GGA-PBEsol run on Os3Zr3SiP2 [P-62m, hexagonal] finished: shear elastic modulus = 119 GPa, Young modulus = 307 GPa
r²SCAN run on Sc3Lu3Gd10O24 [P-1, triclinic] finished: shear elastic modulus = 63 GPa, Young modulus = 165 GPa
r²SCAN+rVV10 run on Fe4GaS8 [F-43m] finished: shear elastic modulus = 45 GPa, Young modulus = 111 GPa
r²SCAN run on ScTlSiS4 [P21, monoclinic] finished: shear elastic modulus = 17 GPa, Young modulus = 43 GPa
r²SCAN run on Al13Ti7 [P4/mmm, tetragonal] finished: shear elastic modulus = 82 GPa, Young modulus = 199 GPa
r²SCAN run on VIr3 [Pm-3m] finished: shear elastic modulus = 234 GPa, Young modulus = 574 GPa
r²SCAN run on ReW3Zr2 [Pmma, orthorhombic] finished: shear elastic modulus = 94 GPa, Young modulus = 248 GPa
r²SCAN run on marcasite-type RuSb2 [Pnnm, orthorhombic] finished: shear elastic modulus = 88 GPa, Young modulus = 215 GPa
r²SCAN run on VNi12CuZn2 [I4/mmm] finished: shear elastic modulus = 95 GPa, Young modulus = 247 GPa
r²SCAN run on MoCo2N3 [Imm2, orthorhombic] finished: shear elastic modulus = 49 GPa, Young modulus = 133 GPa
r²SCAN run on FeSb3 [Im-3] finished: shear elastic modulus = 51 GPa, Young modulus = 123 GPa
r²SCAN+rVV10 run on SiBCP [Pmm2, orthorhombic] finished: shear elastic modulus = 184 GPa, Young modulus = 421 GPa
r²SCAN run on VFe3B4 [Pmmn] finished: shear elastic modulus = 192 GPa, Young modulus = 460 GPa
r²SCAN run on LaRuSi3 [I4mm] finished: shear elastic modulus = 66 GPa, Young modulus = 167 GPa
r²SCAN+rVV10 run on Sn2SbTe [P4/nmm, tetragonal] finished: shear elastic modulus = 28 GPa, Young modulus = 71 GPa
r²SCAN run on SrTe2O7 [P31, trigonal] finished: shear elastic modulus = 73 GPa, Young modulus = 179 GPa